When OsRhPtNi [#47] is calculated with PBEsol, the density of states within about 0.2 eV of the Fermi level is 1.446 states/eV per atom and the mean Fermi velocity is 3.083 10⁵ m/s.